DFT results

| Formula | Space group | System | Functional | Remark | Result |
|---|---|---|---|---|---|
| ordered Cd0.75Zn0.25O | P-43m | - | DFT-PBEsol | - | lowest ω_opt(Γ) (< 0 if imaginary) 72.79 cm-1; average lattice thermal conductivity at 300 K 10.16 W m-1 K-1; average lattice thermal conductivity of the isotopically pure crystal at 300 K 10.51 W m-1 K-1 |
| Au3Ta2 | Fmmm | - | DFT-HSE06 | - | density of states within about 0.4 eV of the Fermi energy 0.512 states/eV per atom |
| RbBa2TlI6 | R3 | - | PET-OMAD-S+D3(BJ) (machine-learned potential) | doubtful: it relaxed to a cell whose proportions differ from the given one's by over 8% | volume per atom 47 Å^3/atom |
| AlNi6Zr | P4/mmm | (110) biaxial strain, ε = -1.5% | MACE-MPA-0 (machine-learned potential) | - | strain energy per atom 5.469 meV per atom; mean in-plane normal stress in the tension-positive convention -4.776 GPa |
| Cu2InGaS4 | I-4 | -0.75% uniaxial strain along [110] | DFT-r2SCAN | - | volume per atom 20 Å^3/atom |
| WMo2O8 | P-3m1 | +3% biaxial strain in the (0001) plane | DFT-HSE06 | - | calculated energy band gap 0.0 eV |
| ordered VCoSi0.75Ge0.25 | P-43m | - | DFT-PBEsol | - | shear modulus (VRH average) 108.6 GPa; Hill-averaged Young's modulus 277.1 GPa; maximum zone-centre vibrational frequency of the computational cell 405.3 cm-1; enthalpy of mixing ΔH_mix from the F-43m end members VCoGe and VCoSi 0.500 meV per atom; VRH Poisson's ratio 0.276; polycrystalline longitudinal sound velocity 7.436 km/s |
| SnPb2O4 | P1 | +4.5% biaxial strain in the (001) plane | r2SCAN+rVV10 | - | lattice constant a 5.290 angstrom; cell parameter along the b axis 6.106 angstrom; lattice parameter c 8.037 angstrom; volumetric mass density 7.694 g cm⁻³; average nearest-neighbor distance ⟨dNN⟩ 2.117 angstrom; smallest first-neighbour distance of lead 2.130 angstrom |
| In7PSb6 | I-4m2 | - | PET-OMAD-S (machine-learned potential) | without LO-TO splitting | ω_max(Γ) 265 cm-1 |
| Mo7Rh | P4/mmm | - | DFT-r2SCAN | - | volumetric mass density 10.40 g cm⁻³; average nearest-neighbor distance ⟨dNN⟩ 2.700 angstrom; lattice constant a 6.262 angstrom; lattice parameter c 3.152 angstrom; average Rh-site bond length (14 nearest neighbors) 2.918 angstrom |
| AuLaSeTe | R-3m | - | DFT-HSE06 | doubtful | calculated energy band gap 0.4 eV |
| Ca2PdAu | Fm-3m | - | AM05 | - | lowest ω_opt(Γ) (< 0 if imaginary) 55.51 cm-1 |
| CaPt2Zr | P4/mmm | - | AM05 | doubtful | density of states within about 0.2 eV of the Fermi energy 0.562 states/eV per atom; Fermi velocity averaged over the Fermi surface 5.146 10⁵ m/s |
| CuAgHgSnS4 | I-4 | +2.25% biaxial strain in the (001) plane | DFT (LDA) | - | calculated energy band gap 0.0 eV |
| LiRuF6 | P312 | - | DFT-r2SCAN | - | formation energy per atom -2.3 eV per atom |
| ordered Al0.5In0.5NbO4 | P2 | - | DFT-r2SCAN | - | hole conductivity effective mass (directional harmonic mean) 1.821 mₑ; maximum zone-centre vibrational frequency of the computational cell 822.4 cm-1; enthalpy of mixing ΔH_mix from the P2/c end members InNbO4 and AlNbO4 30.63 meV per atom |